Computed values

We ran DFT-r2SCAN on Hf<sub>4</sub>Co (Ibam) and found that its density of states within about 0.2 eV of the Fermi level is 0.936 states/eV per atom. We ran r²SCAN+D3(BJ) on Sb2Ga2SSe5 (P-3m1) and found that its density of states within about 0.2 eV of the Fermi level is 0.135 states/eV per atom. When TaW<sub>2</sub>S<sub>2</sub>Se<sub>4</sub> (P3m1) (pressurized to 4 GPa) is calculated with DFT (LDA), the density of states within about 0.2 eV of the Fermi level is 0.309 states/eV per atom. When YRh2P2 (P4/nmm) (+2% uniaxial strain along [001]) is calculated with EV93, the density of states within about 0.2 eV of the Fermi level is 0.476 states/eV per atom. When Y<sub>3</sub>Pt (Cmcm) (pressurized to 6 GPa) is calculated with DFT-PBEsol, the density of states within about 0.2 eV of the Fermi level is 1.074 states/eV per atom. When SnSeTe (C2/m) (ε<sub>biax</sub> = +0.5% in the (100) plane) is calculated with DFT-PBEsol (remark: doubtful: the average over energy may be far from the value at the Fermi level itself, and can even change the other way), the density of states within about 0.2 eV of the Fermi level is 0.448 states/eV per atom. When SrAu2B2 (Fddd) is calculated with DFT (LDA), the density of states within about 0.2 eV of the Fermi level is 0.380 states/eV per atom. When LaPtIn<sub>4</sub>Ga<sub>2</sub> (P4/mmm) (ε<sub>biax</sub> = -3% in the (001) plane) is calculated with r²SCAN-L, the density of states within about 0.2 eV of the Fermi level is 0.257 states/eV per atom. When Ti4PbC2Se (P-6m2) is calculated with DFT-PBEsol, the density of states within about 0.2 eV of the Fermi level is 0.455 states/eV per atom. We ran DFT-PBEsol on Ti<sub>3</sub>Ru<sub>4</sub>Sb (R-3m) (cell parameters taken from Sc<sub>3</sub>Ru<sub>4</sub>Sb) and found that its density of states within about 0.2 eV of the Fermi level is 0.976 states/eV per atom. When NbSn2S6 (C2/m) (on the lattice of VSn2S6) is calculated with r²SCAN+D3(BJ), the density of states within about 0.2 eV of the Fermi level is 0.211 states/eV per atom, the shear modulus (Hill average) is 25.34 GPa, the Young's modulus (Hill average) is 63.79 GPa and the Poisson's ratio (Hill average) is 0.259. When Ba<sub>2</sub>CoNaN (P4/mmm) is calculated with DFT-r2SCAN, the density of states within about 0.2 eV of the Fermi level is 0.481 states/eV per atom, the shear modulus (Hill average) is 23.48 GPa, the Young's modulus (Hill average) is 59.77 GPa, the elastic constant C11 is 78.32 GPa, the elastic constant C12 is 8.03 GPa and the elastic constant C13 is 16.20 GPa. When Hf8Ni (I4/mmm) (on the lattice of Ta8Ni) is calculated with DFT-r2SCAN, the density of states within about 0.2 eV of the Fermi level is 1.193 states/eV per atom. We ran WC on Ag<sub>4</sub>Al<sub>3</sub> (I4mm) (remark: doubtful) and found that its density of states within about 0.2 eV of the Fermi level is 0.394 states/eV per atom. When ReF<sub>6</sub> (R-3) (pressurized to 2 GPa) is calculated with DFT (LDA), the density of states within about 0.2 eV of the Fermi level is 0.940 states/eV per atom, the spin polarisation near the Fermi level is 95.44 % and the largest spin moment on one atom is 0.685 μB. We ran DFT-PBEsol on Mn<sub>6</sub>FeInO<sub>2</sub> (Fm-3m) (ε<sub>biax</sub> = -2.4% in the (001) plane) and found that its density of states within about 0.2 eV of the Fermi level is 0.755 states/eV per atom, its spin polarisation near the Fermi level is -9.94 %, its largest spin moment on one atom is 2.920 μB, its energy relative to the unstrained cell is 8.167 meV/atom and its mean in-plane stress, positive in tension is -4.620 GPa. We ran vdW-DF-cx on PdPtTi<sub>2</sub> (Pm) (cell parameters taken from NiPdTi<sub>2</sub>) and found that its density of states within about 0.2 eV of the Fermi level is 0.935 states/eV per atom and its mean Fermi velocity is 3.171 10⁵ m/s. We ran DFT (LDA) on VSn2S6 (R-3) and found that its density of states within about 0.2 eV of the Fermi level is 0.416 states/eV per atom. When Ga<sub>6</sub>In<sub>2</sub>N (Fm-3m) is calculated with DFT-HSE06 (remark: doubtful), the density of states within about 0.2 eV of the Fermi level is 0.290 states/eV per atom. We ran DFT-r2SCAN on Ta<sub>3</sub>Ru<sub>4</sub>Zn (R-3m) (cell parameters taken from V<sub>3</sub>Ru<sub>4</sub>Zn) and found that its density of states within about 0.2 eV of the Fermi level is 0.268 states/eV per atom, its shear modulus (Hill average) is 169.2 GPa, its Young's modulus (Hill average) is 450.1 GPa, its elastic constant C11 is 677.1 GPa, its elastic constant C12 is 322.0 GPa and its elastic constant C13 is 321.6 GPa. When FePt3Cd2 (P4/mmm) (on the lattice of FePt3Zn2) is calculated with DFT-r2SCAN, the density of states within about 0.2 eV of the Fermi level is 0.434 states/eV per atom, the spin polarisation near the Fermi level is -42.35 % and the largest spin moment on one atom is 3.294 μB. We ran r²SCAN-L on A15 Zr<sub>3</sub>Sn (Pm-3n) and found that its density of states within about 0.2 eV of the Fermi level is 1.425 states/eV per atom. When Cd2SeTe (Pmmn) is calculated with rSCAN, the density of states within about 0.2 eV of the Fermi level is 0.219 states/eV per atom. When Nb<sub>4</sub>VRh<sub>5</sub> (P4/mmm) is calculated with DFT-PBEsol, the density of states within about 0.2 eV of the Fermi level is 0.895 states/eV per atom.